Task: estimate the BLYP result for SrNiSnGe2 (I4mm).
Answer: ΔE_f -0.3 eV atom⁻¹

Q: What does r²SCAN give for PbZn₄S₂Se₃ (R3m)?
A: The ΔE_f is -0.8 eV atom⁻¹.